Compound, Space group, Method, Result
tetragonal Cs2V3O8, "P4bm, no. 100", r2SCAN+U, 11 component of the elastic stiffness tensor in Voigt notation 108 GPa; 12 component of the elastic stiffness tensor in Voigt notation 53.0 GPa; 13 component of the elastic stiffness tensor in Voigt notation 22.8 GPa; 33 component of the elastic stiffness tensor in Voigt notation 39.7 GPa; 44 component of the elastic stiffness tensor in Voigt notation 15.0 GPa; 66 component of the elastic stiffness tensor in Voigt notation 35.1 GPa
CaLaAgF6, P3, DFT-r2SCAN, ⟨q_Bader⟩(Ag) 0.78 e; ⟨q_Bader⟩(Ca) 1.71 e; ⟨q_Bader⟩(La) 2.35 e; ⟨q_Bader⟩(F) -0.81 e
rhombohedral Cu6Zn8Ga, "R-3, no. 148", DFT-r2SCAN, Ga 4p orbital occupancy per atom 3.1; occupied Ga 4p band center relative to the Fermi level -3.68 eV
tetragonal NbNi4Ge2, "P4_2/mnm, no. 136", DFT-r2SCAN, average Bader volume per Nb atom 14.8 Å³; average Bader volume per Ni atom 11.3 Å³; average Bader volume per Ge atom 14.3 Å³
orthorhombic La2CoSi3, "Fmmm, no. 69", DFT-r2SCAN, Fermi-level DOS projected onto La 5d orbitals (per eV per La atom) 0.57; Fermi-level DOS projected onto La 4f orbitals (per eV per La atom) 0.045; Fermi-level DOS projected onto Co 3d orbitals (per eV per Co atom) 0.79; Fermi-level DOS projected onto Si 3p orbitals (per eV per Si atom) 0.12
monoclinic Ag5Al4, "C2/m, no. 12", DFT-r2SCAN, unscreened Drude plasma frequency ħω_p 6.75 eV; smallest principal Drude plasma energy ħω_p 5.78 eV; first (lowest) plasmon energy 10.62 eV; localised surface plasmon Q factor (−ε1/ε2) for 633 nm light 0.73; absorptance averaged over the solar spectrum in the opaque limit 26 %; T_lum (film thickness 10 nm) 19 %
Sr3Pd2Au2Ge4, Immm, DFT-r2SCAN, ρλ along the worst axis 20.8 ×10⁻¹⁶ Ω m²
LaGaSi, P3m1, DFT-r2SCAN, "ε″ (interband, 3 eV) 15; ε″ (interband, 5 eV) 7.3"
orthorhombic Sr2Bi2CuO6, "Cccm, no. 66", r2SCAN+U+rVV10, net magnetic moment μ 0.00 μB per atom
tetragonal YSi2, -, DFT-r2SCAN, average Bader volume per Y atom 15.6 Å³; average Bader volume per Si atom 20.9 Å³
rhombohedral YCoIr2Ga4, "R-3m, no. 166", DFT-r2SCAN, average Bader volume per Y atom 15.9 Å³; average Bader volume per Co atom 11.4 Å³; average Bader volume per Ir atom 22.6 Å³; average Bader volume per Ga atom 13.9 Å³
K3Bi3NpS8, R-3m, r2SCAN+rVV10, distance between the nearest neptunium and sulfur atoms 2.71 Å; distance between the nearest bismuth and sulfur atoms 2.83 Å; distance between the nearest potassium and sulfur atoms 3.17 Å
monoclinic CaMgAuGa, "C2/m, no. 12", DFT-r2SCAN, CIELAB lightness 81; a* (CIELAB colour) 2; CIELAB b* 2; C* (CIELAB color) 3
orthorhombic La3Mg3Zn8, "Immm, no. 71", DFT-r2SCAN, K0 60 GPa
Y6AsO12, R-3, DFT-r2SCAN, net magnetization 0.047 T; spin polarisation P(EF) -99 %
tetragonal La3Y4, "I4/mmm, no. 139", DFT-r2SCAN, number of electrons per f.u. not assigned to any atom 0.35
orthorhombic BaYCuS3, "Cmcm, no. 63", r2SCAN+SOC, SOC-induced valence-band spin splitting 0.00 meV; valence-band spin-splitting constant 0.00 eV Å; spin splitting of the conduction band 0.00 meV; conduction band spin splitting parameter αc 0.00 eV Å
cubic V6CoAu, "Pm-3, no. 200", DFT-r2SCAN, calculated band-gap energy (incl. SOC) 0.00 eV
Li2NiCl4, Cmmm, r2SCAN+U, conduction-band effective mass 4.40 m0
monoclinic RbTlFe2Cl8, "C2/m, no. 12", DFT-HSE06, calculated VBM–CBM gap 3.33 eV
orthorhombic RbAgPuTe3, "Cmcm, no. 63", r2SCAN+rVV10, electron effective mass along the c axis 4.1 m0; me*[100] 4.3 m0
rhombohedral Ca3As2, "R-3c, no. 167", r2SCAN+rVV10, 11 component of the elastic stiffness tensor in Voigt notation 71.2 GPa; 12 component of the elastic stiffness tensor in Voigt notation 35.0 GPa; 13 component of the elastic stiffness tensor in Voigt notation 29.2 GPa; 33 component of the elastic stiffness tensor in Voigt notation 49.1 GPa; 44 component of the elastic stiffness tensor in Voigt notation 20.1 GPa; 14 component of the elastic stiffness tensor in Voigt notation -1.1 GPa
Ti6TaPt5, P2/m, DFT-r2SCAN, plasma energy 3.00 eV; root-mean-square Fermi velocity 3.03 ×10⁵ m/s; ρ0λ product 17.8 ×10⁻¹⁶ Ω m²; lowest Drude plasma frequency 2.00 eV; ħω_p (max) 3.56 eV; product of resistivity and electron mean free path along the most favourable axis 13.8 ×10⁻¹⁶ Ω m²
RbTl2MgF5, Immm, DFT-r2SCAN, "hole effective mass along [100] 3.2 m0; hole eff. mass (c direction) 3.5 m0; b-axis hole mass mh,b 10 m0"